With DFT (PBEsol), we obtain for Zr<sub>2</sub>Ti<sub>2</sub>GeSi in P4mm a lowest ω<sub>opt</sub>(Γ) (< 0 if imaginary) of 115.9 1/cm, an ab-plane electron-phonon resistivity at 300 K of 39.04 μΩ·cm, a c-axis electron-phonon resistivity at 300 K of 43.17 μΩ·cm, an electron-phonon coupling parameter of 0.474 and a mean free path of electrons at 300 K of 4.258 nm.
With HSE06 hybrid DFT, we obtain for Al<sub>3</sub>CuNiPt in P4mm a calculated E<sub>g</sub> of 0.0 eV.
With HSE06 hybrid DFT, we obtain for CsCl-type InPd (-1% (111) biaxial strain) (remark: without LO-TO splitting) a highest-frequency Γ mode without LO–TO splitting of 149 1/cm.
Calculations on rock-salt CsF in Fm-3m with r2SCAN+SOC yield a directionally averaged hole effective mass (harmonic mean) of 1.892 m0.
With SevenNet-l3i5 (machine-learned potential), we obtain for AgCoTe<sub>4</sub> in P2/m (external pressure of 1 GPa) a volume of 25 Å³ per atom.
With r2SCAN0, we obtain for SnCdCuAgTe<sub>4</sub> in I-4 a volume of 32 Å³ per atom.
Calculations on MgRbH<sub>2</sub>F in P4/mmm (+2.25% [110] uniaxial strain) with PBEsol+D4 yield a volume of 14 Å³ per atom.
Calculations on SrLa2HfO6 in R-3 with r2SCAN+rVV10 yield a volume of 16 Å³ per atom.
With DFT (PBEsol), we obtain for Hf2Nb3N4 in P-3m1 an electronic DOS in a window of about ±0.2 eV centered on the Fermi energy of 0.353 states/eV per atom.
With rVV10, we obtain for SnHfTa2S8 in P2/m a formation energy from the elements of -1.1 eV per atom.
Calculations on Ti2MoAl in P4/mmm with PET-OMAD-S (machine-learned potential) yield a c<sub>44</sub> of 51.49 GPa, a polycrystalline Poisson's ratio ν (Hill average) of 0.324, a longitudinal wave velocity of the polycrystalline aggregate of 5.923 km s⁻¹, a v<sub>t</sub> (polycrystal) of 3.025 km s⁻¹ and a Debye temperature from elastic wave velocities of 403.3 K.
Calculations on ScBaTe<sub>3</sub> in C2/m with DFT-LDA yield a calculated E<sub>g</sub> of 0.9 eV.
With r2SCAN meta-GGA, we obtain for AgSc<sub>2</sub>F<sub>8</sub> in C2/m (remark: without LO-TO splitting) a highest-frequency Γ mode without LO–TO splitting of 542 1/cm.
Calculations on Sr2BiSb2 in Immm with DFT (PBEsol) (remark: without LO-TO splitting) yield a highest-frequency Γ mode without LO–TO splitting of 144 1/cm.
Calculations on La6Sb3Se2S in C2/m with r2SCAN meta-GGA yield a length of lattice vector a of 14.13 Å, a b lattice parameter of 6.329 Å, a c-axis length of 8.938 Å, a crystal density of 6.079 g cm⁻³, an average distance from each atom to its closest neighbor of 3.132 Å and a β (conventional cell) of 108.3 deg.
With HSE06+D3(BJ), we obtain for GaBP<sub>2</sub> in R3m (-1.5% [1-100] uniaxial strain) a calculated min. direct gap of 2.078 eV.